[r²SCAN+rVV10] tetragonal Co8Fe in #139: calculated density = 8.97 g/cm³, formation energy with respect to competing phases = 43 meV atom⁻¹, atomisation energy per atom = 4.99 eV atom⁻¹, DOS at E_F = 0.71 per eV per atom
[DFT-r2SCAN] hexagonal BLiPt3(21-31) in #189: surface energy per unit area = 1.75 J m⁻²
[DFT-r2SCAN] La2NiRuO6 in P21/c: ΔE_f = -2.51 eV atom⁻¹
[r²SCAN+D4] rhombohedral ClIr2La4N in #166, no spin: average volume per atom = 24.7 Å3/atom
[DFT-r2SCAN] Hf2Au in I4/mmm, (105) surface: E_vac − E_F = 3.98 eV
[r²SCAN0] Ba24Sr11CuO36 in Pm: average volume per atom = 19.6 Å3/atom
[DFT-r2SCAN] trigonal AlIr3Sc2(11-20) in #164: E_vac − E_F = 4.39 eV
[DFT-r2SCAN] LiIrIn2 in Fm-3m: rigidity modulus = 44 GPa, tensile modulus = 116 GPa
[DFT-r2SCAN] A15 trimolybdenum silicide in #223: formation energy E_f of the most favorable swap defect between two different elements = 3.24 eV
[HSE06, of the electrons alone, at long wavelengths] corundum-type Mg4O9Ta2: index of refraction = 1.862, refractive index anisotropy (Δn) = 0.020
[DFT-r2SCAN] aluminum antimonide (AlSb), (110) surface: depth of the conduction band minimum below the vacuum level in semilocal DFT = 3.54 eV, depth of the valence band maximum below the vacuum level in semilocal DFT = 5.04 eV [lab value: electron affinity = 3.65 eV (single crystal, (110) face, photoelectric threshold minus gap), ionisation energy = 5.22 eV (single crystal, (110) face, 2e+17 carriers per cm³, 300 K, p-type, photoemission threshold)]
[DFT-r2SCAN] orthorhombic GaSi3Ti2(015) in #38: surface energy per unit area = 1.83 J m⁻²